First-principles data

1. one In atom on free-standing monolayer 1H-WSe2 with one W vacancy: RPBE on r²SCAN+rVV10 geometries (remark: the same calculation in r2SCAN+rVV10 missed its lab check) relative energy of the deepest site (zero: adatom on pristine sheet) -2.35 eV, transition-state energy for passing through the sheet, relative to an adatom on the pristine sheet -1.04 eV
2. Pt adatom on monolayer 1H-MoS$_2$ (free-standing, one S vacancy in the upper face) under 6% biaxial tension: rev-vdW-DF2 on r²SCAN+rVV10 geometries (remark: the same calculation in r2SCAN+rVV10 missed its lab check) relative energy of the deepest site (zero: adatom on pristine sheet) -3.00 eV, transition-state energy for passing through the sheet, relative to an adatom on the pristine sheet -0.68 eV